Calculated properties

formula & case & theory & remark & result \\
\hline
α-cristobalite SiO$_{2}$(101) with 4.9 Q3 silanols (single Si-OH) per nm² & reaction O-SiH2(NHtBu)* + H → O-SiH2* + tBuNH2 (ligand's removal by a hydrogen atom; following O-H* + SiH2(NHtBu)2 → O-SiH2(NHtBu)* + tBuNH2; the grafted Si is bonded to one O of the surface), 1.63 nm² surface cell & r²SCAN+rVV10 & not checked against measurements & ΔE$_{ads}$ before reaction (negative if bound) -0.09 eV; energy of the separated products relative to the separated reactants 0.52 eV; reaction energy ΔE, separated reactants → separated products, at the most favorable site found 0.45 eV \\
H-covered Si(111) & reaction Si3H8(g) + H* → SiH3* + Si2H6(g) (exchange with a surface group; the molecule's Si atom gives one of its own H atoms to the leaving group, and takes the surface's) at a surface Si atom, 1.15 nm² cell & RPBE//r²SCAN+rVV10 & not checked against measurements & ΔE$_{ads}$ before reaction (negative if bound) 0.20 eV; energy of the separated products relative to the separated reactants -0.03 eV; energy of reaction from isolated reactants to adsorbed products, before any product desorbs 0.14 eV; energy required to desorb the gaseous product -0.17 eV \\